DFT results

| crystal | system | functional | remark | ΔZPE of reaction (isolated reactants to isolated products) [eV] |
|---|---|---|---|---|
| (111) surface of silicon with every outermost atom terminated by a single hydrogen atom | etch step (*Si)Si(OH)3 + H2O(g) + H2O(g) → *SiH + H2O(g) + Si(OH)4(g) (H2O breaking the last Si-Si back bond, with a second H2O as the proton's relay; once the site has reacted with 2 H2O), 1.15 nm² supercell | r2SCAN+rVV10 | may include the relief of strain in an etched pit | 0.00 |